DFT results

| crystal | symmetry | case | method | result |
|---|---|---|---|---|
| Ti<sub>3</sub>ZrO<sub>8</sub> | C2/m, #12 | at 6 GPa | LDA | lattice parameter a 9.075 angstrom; b-axis length 5.990 angstrom; lattice parameter c 4.600 angstrom; crystal density 4.819 g/cm³; mean NN distance 1.935 angstrom; minimum first-shell coordination distance d<sub>min</sub> of O 1.911 angstrom |
| Ga<sub>5</sub>InPAs<sub>5</sub> | P3m1, #156 | - | PBEsol | lattice parameter a 4.026 angstrom; lattice parameter c 19.80 angstrom; crystal density 5.193 g/cm³; mean NN distance 2.455 angstrom |